First-principles data

Crystal & Symmetry & System & Functional & Remark & Iridium-193 hyperfine tensor eigenvalue closest to zero [MHz] & Principal ¹⁹³Ir hyperfine coupling constant (second largest in magnitude) [MHz] & Principal ¹⁹³Ir hyperfine coupling constant (largest in magnitude) [MHz] \\
\hline
rutile tin dioxide & P4₂/mnm & iridium atom occupying a tin lattice site (IrSn), charge +2, spin 1/2, about D2h symmetry, nucleus: Ir with 6 O at 1.87 to 1.95 Å, part of the defect and with the most spin & HSE06 & transition-metal guests' couplings missed their lab check; much of the isotropic part may be the PAW potential's error; the PAW potential made test molecules' isotropic parts too large; the orbital term is left out, and may be large; the isotropic part lacks core polarization; in a test radical the isotropic part was over 25% off the all-electron value & -66.8 & -71.3 & -126 \\